Computed values

| compound | space group | system | method | remark | result |
|---|---|---|---|---|---|
| Sc5Si2Te2 | - | thin (001)-oriented layer, with a thickness of about 11 Å, orientation given in the ordered crystal's own axes | optPBE-vdW | - | work function 3.17 eV |
| Zr3GeO8 | I-42m | Sr substituting for Zr (8-fold site), 1 in 6 | PBEsol | - | substitution energy 6.89 eV |
| Ni6AlCu | C2/m | - | N12 | - | net magnetic moment 0.15 μB per atom |
| In2Ga4P5Sb | Cm | - | r2SCAN0 | doubtful: the k-mesh, or the interpolation on it, may be too coarse | calculated widest gap near the Fermi level 2.278 eV |
| H2CoSO5 | C2/c | substitutional N on the O site (NO) (next to 1 H and 1 S), 10% N-doped | vdW-DF-cx | doubtful: the moment doesn't fit the electron count, so bands are partly filled on this k-mesh | net spin moment of the cell 6.837 μB; largest spin moment on one atom 2.706 μB |
| Hg2ZnTe3 | P3m1 | (11-20)-oriented surface, 4.5 Å thin film | LDA | doubtful: it includes the strain energy of another functional's geometry | surface energy 0.24 J/m² |
| wolframite-type InVO4 | P2/c | Bi substituting for In, 1 in 4 | HSE06 | - | lattice constant a 4.796 Å; lattice constant b 5.658 Å; lattice constant c 4.992 Å; mean distance from the doped site to its 6 nearest neighbours 2.363 Å; change in volume per atom 3.364 % |
| LiCu3MnSe4 | P-43m | substitutional Cr on the Mn site (CrMn), 1 of 4 replaced | r²SCAN | - | substitution energy 0.17 eV |
| V5Tl | Cmmm | - | r²SCAN | - | lattice constant a 4.468 Å; lattice constant b 12.46 Å; lattice constant c 3.158 Å; density 8.672 g/cm³; mean distance to the nearest neighbour 2.511 Å; mean distance from V to its 2 nearest neighbours 2.466 Å |
| La2AuZn4Al3 | P-4m2 | substitutional Si on the Al site (SiAl) (5-fold site), 1 of 12 replaced | HSE12s | - | density of states within about 0.4 eV of the Fermi level 0.386 states/eV per atom |
| Mo2Al | P-3m1 | (10-11)-oriented surface, 4.4 Å thin film | r²SCAN | - | work function 3.85 eV |
| HfW2RuO8 | Cmm2 | (010)-oriented surface, 3.4 Å thin film | r2SCAN+rVV10 | - | electron affinity 6.64 eV |
| Ca8PtIn2 | P-1 | substitutional Ag on the In site (AgIn), 1 of 6 replaced | PBEsol | - | substitution energy 0.78 eV |
| Ti4RuPd | P4/mmm | (110)-oriented surface, 4.3 Å thin film | r²SCAN | - | density of states within about 0.2 eV of the Fermi level 1.120 states/eV per atom |
| Co3PtNi2 | - | (100) film, about 11 Å thick (on the ordered crystal's own axes) | HISS | - | density of states within about 0.2 eV of the Fermi level 0.297 states/eV per atom; spin polarisation near the Fermi level -22.26 %; largest spin moment on one atom 2.233 μB |
| ordered Ga0.125Al0.875P0.5As0.5 | P1 | neutral As-on-P antisite (AsP) (site 3 of 4), 32 atoms/cell | r²SCAN | - | mean outward shift of the defect site's first shell of neighbours 0.056 Å; largest shift of a host atom 0.061 Å |